Computed values

- wurtzite Ga0.75Sc0.25N alloyed with B at 16.7% of the cation sites, stress-free, single Ga28Sc12B8N48 special quasirandom structure, lowest-barrier path found without constraints for polarization reversal in 48 formula units: GGA-PBEsol (remark: not checked against measurements) polarisation switching barrier 40.9 meV per formula unit
- amorphous In-Zn-O with In:Zn = 5:1, O atom (bonded to 3 In and 1 Zn; 2.80 Å from the defect) at an O vacancy (charge +2; the missing O was bonded to 4 In; nearest metals In at 2.1 Å, In at 2.2 Å, In at 2.4 Å, In at 2.8 Å and In at 3.6 Å): r²SCAN (remark: such values missed their lab check; a learned potential made the glass) ¹⁷O NMR quadrupolar coupling parameter C_Q 4.92 MHz, EFG asymmetry parameter η 0.50
- N on O's site in amorphous InGaZnO4, at an O site originally bonded to Ga at 1.90 Å, Zn at 2.13 Å, In at 2.18 Å, In at 2.25 Å, Fermi level at the conduction band minimum, against ½N2 and ½O2: r²SCAN (remark: a learned potential made the glass; not checked against measurements, and a related check on crystals missed; one site in one model) formation energy in charge state +1 5.54 eV, formation energy in charge state -1 4.05 eV
- dissociative attachment process e + SiF2Br → Br⁻ + SiF2 in the gas phase: r2SCAN-D4//ωB97X-D3(BJ) (remark: not checked against measurements) thermochemical threshold Eth(0 K) -1.01 eV
- Ru(0001) surface with a monolayer of hydrogen adsorbed at fcc hollow sites, surface Ru atom (bonded to 4 H and 9 Ru; 0.1 Å above the adsorbate-free surface's top heavy atom) beside intact adsorbed NH, adsorption density 0.99 nm⁻²: RPBE ΔSCF on r2SCAN+rVV10 geometries (remark: at best metastable, as a reacted form is lower; a bond of the surface opens) Ru 3d5/2 BE (vs. EF, one-point calibration to experiment) 279.94 eV, Ru 3d5/2 relative binding energy (substrate line set to zero) -0.06 eV
- zincblende carborundum, Ga substitutional on Si: r2SCAN with HSE06 band edges (remark: a further charge may be stable; this method missed its lab check) most positive thermodynamically stable charge state 0.00 e, lowest stable charge state -1 e
- isolated neutral O–Si atom pair, lowest-energy state found, separate α and β spatial orbitals: scalar-relativistic r2SCAN S² expectation value at an internuclear distance of 0.1 Å 6.00, S² expectation value at an internuclear distance of 0.125 Å 2.00, S² expectation value at an internuclear distance of 0.15 Å 2.00, S² expectation value at an internuclear distance of 0.2 Å 2.01, S² expectation value at an internuclear distance of 0.25 Å 2.01, S² expectation value at an internuclear distance of 0.3 Å 2.01
- gas-phase dissociation Mo(CO)4(NMe3) → Mo(CO)3(NMe3) + CO: r2SCAN-D4//ωB97X-D3(BJ) (remark: not checked against measurements) bond dissociation energy (BDE) at 0 K 1.69 eV
- a stack of amorphous Al2O3 between TiN(001) electrodes, interface 2: GGA-PBEsol (remark: one small model of the interface; the same calculation in HSE06 failed its lab check on electron barriers) p-type SBH, EF − E_VBM(oxide) 3.17 eV
- W(110) bearing 8.0 terrace O per nm², etch step *WO + *O → WO2(g) (the W is an adatom, and takes O from the terrace), 1.13 nm² surface cell: transition-state theory on rev-vdW-DF2//r2SCAN+rVV10 (remark: not checked against measurements; the products lie above the transition state) log10(k/s⁻¹) for barrier crossing at 25 °C 7.0, log10(k/s⁻¹) for barrier crossing at 250 °C 9.3, log10(k/s⁻¹) for barrier crossing at 600 °C 10.5
- Mo/N-terminated β-Mo2N(001) with adsorbed Mo(HCl)N: optB88-vdW//rev-vdW-DF2 (remark: the same calculation in rev-vdW-DF2 missed its lab check; some starts fell apart, so it may be short-lived) formation energy taking Mo(s), HCl(g), NH3(g) and H2(g) as the reference states 0.49 eV
- (001)-oriented CuCl2 surface, reaction Cu(CH3CN)* + CH3CN(g) → Cu(CH3CN)2* at a top Cu atom (originally bonded to 4 Cl), 1.67 nm² surface cell: r2SCAN+rVV10 (remark: not checked against measurements; a lower magnetic state may exist; a state may be metastable; another spin state is close in energy; includes a change of distant moments) reaction energy of ligand uptake -0.68 eV
- wurtzite AlN with Mg on 8.33% of the cation sites and Hf on 8.33% of the cation sites, stress-free, one quasi-random Al40Mg4Hf4N48 cell: r²SCAN static dielectric tensor component ε11 = ε22 at constant strain (3 ∥ c) 8.34, static dielectric constant along c at fixed strain 10.79
- the gas-phase dissociation Al(CF3)Cl → AlCl + CF3: B2GP-PLYP-D3(BJ)//ωB97X-D3(BJ) (remark: not checked against measurements) bond dissociation energy (BDE) at 0 K 1.25 eV
- SiMe3Cl adsorbed on bare NiSi(010), in the setting Pnma, whose b is the shortest axis, molecular adsorption, coverage 0.89 nm⁻²: rev-vdW-DF2 (remark: not checked against measurements; may include a relaxation of the slab itself; the thin slab distorts; the surface is metastable, as it has a lower form; at best metastable, as a reacted form is lower in r2SCAN+rVV10) binding energy to the surface (negative if bound) -0.56 eV
- TiNiAs (Pnma), r2SCAN-relaxed structure, b < a < c: r2SCAN with spin–orbit coupling + Boltzmann transport with a constant mean free path (remark: not checked against measurements) orbital MR (B ⊥ I, Bλ = 100 T nm, three-axis average) 3.2 %, orbital MR (B ⊥ I, Bλ = 1000 T nm, three-axis average) 66 %, longitudinal orbital magnetoresistance Δρ/ρ at Bℓ = 100 T nm, averaged over three axes 1.6 %, longitudinal orbital magnetoresistance Δρ/ρ at Bℓ = 1000 T nm, averaged over three axes 27 %
- zincblende gallium(III) antimonide (F-43m), B substitutional on Sb, q = -2, defect density 1×10²⁰ cm⁻³, without phonon-carrier scattering: PBEsol (partly with r2SCAN force constants) + T-matrix and Boltzmann transport (remark: the same calculation in r2SCAN missed its lab check on dopants that give free carriers; the defect's scattering is probably a little low; the host's gap nearly or wholly closes in this functional) lattice thermal conductivity κL at 200 K 26.5 W/m-K, lattice thermal conductivity κL at 400 K 14.4 W/m-K, lattice thermal conductivity κL at 600 K 9.50 W/m-K
- fcc Cu(111)/F (7.5 atoms/nm²)/fcc Cu(111) interface, stack order from bottom to top, close-packed directions parallel, twin-related electrodes: r2SCAN + Landauer transport (remark: this method missed its lab check on sharp joins of pure metals; an idealized interface) RA product 1.11 fΩ m², average electron reflection coefficient 55.4 %, area-normalised Landauer conductance, G/A 0.4979 ×10¹⁵ S/m²
- bixbyite-structure Y2O3(111) fluorinated to 3.1 F per nm², top Y atom (originally bonded to 3 O and 3 F) carrying 2 Cl (the surface has 2 F fewer), 1.94 nm² surface cell: r2SCAN+rVV10 (remark: a state may be metastable) Bader partial charge on the yttrium atom 2.19 e, total Bader charge of the ligands -1.58 e, outward shift of the Y atom 0.00 angstrom, shortest bond distance from the Y atom to the surface 2.16 angstrom, number of bonds still linking the Y atom to the surface 4
- dissociative attachment process e + BFCl2 → Cl + BFCl⁻ in the gas phase: B2GP-PLYP-D3(BJ)//ωB97X-D3(BJ) (remark: not checked against measurements) thermochemical threshold Eth(0 K) 3.83 eV
- HfZrO4 (Pc), F on O's site next to interstitial H, polar orthorhombic phase, Hf and Zr in alternate (001) planes, charge -1, spin 1/2, on the O site with 1 Hf and 2 Zr at a mean 2.11 Å, about C1 symmetry, nucleus: O with 2 Zr at 2.06 to 2.17 Å and 1 Hf at 2.11 Å, 3.71 Å from the atom with the most spin: DD-PBE0 on HSE06 geometries (remark: this charge is never the stable one) isotropic part of the ¹⁷O hyperfine tensor -2.85 MHz, axial component of the ¹⁷O hyperfine tensor, (A∥ − A_iso)/2 -3.21 MHz, ¹⁷O quadrupole coupling constant 1.52 MHz, spin-up minus spin-down electron count in the atom's Voronoi cell 0.040 electrons
- gas-phase dissociation CF3COMe⁻ → CF3 + CH3CO⁻, parent molecule: 1,1,1-trifluoroacetone: ωB97M-V//ωB97X-D3(BJ) (remark: not checked against measurements) energy change on dissociation at 0 K 3.42 eV
- H-passivated Si(100)-2×1 surface made up of H–Si–Si–H dimers, band of the rock of CH3 bonded to Si (mixed with the antisymmetric Si-C stretch of CH3 bonded to Si; the 3rd highest in wavenumber of 3 such; 3 modes per cell) at the reacting site after the step Si-H* + SiMe3(NMe2) → Si-SiMe3* + HNMe2, cell area 1.2 nm²: GGA-PBEsol (remark: not checked against measurements; the product may have lower forms) infrared intensity I⊥ (per cell, field perpendicular to the surface plane) 0.1 km/mol
- amorphous oxide with a metal composition of In:Ga:Zn = 5:1:6, Zn atom (bonded to 4 O; 2.53 Å from the defect) at interstitial H (charge +1; as a hydroxyl; nearest metals Zn at 2.4 Å, Zn at 2.5 Å, In at 2.5 Å, Zn at 2.5 Å and Ga at 2.6 Å): r²SCAN (remark: such values missed their lab check; a learned potential made the glass; the sign means little, as η is near 1) ⁶⁷Zn quadrupole coupling constant (C_Q) 9.1 MHz, EFG asymmetry parameter η 0.90